Simulation summary

## In6P5As (space group Pmm2, #25), neutral indium vacancy (VIn) (site 2 of 4), 24-atom cell, from the pure elements
GGA-PBEsol results
defect formation energy: 4.16 eV

## Y8Si3Te3Se (space group R-3m, #166), neutral yttrium vacancy (VY) (6-fold site), 30-atom cell, from the pure elements
PET-OMat-S (machine-learned potential) results
defect formation energy: 3.93 eV

## InAlAsSb (space group R3m), neutral Al vacancy, 28-atom cell, from the pure elements
GGA-PBEsol results
remark: doubtful
defect formation energy: 2.71 eV

## AgHg2GaSe4 (space group I-42m, #121), neutral mercury vacancy (VHg), 32-atom cell, from the pure elements
PET-OMAD-S (machine-learned potential) results
defect formation energy: 1.62 eV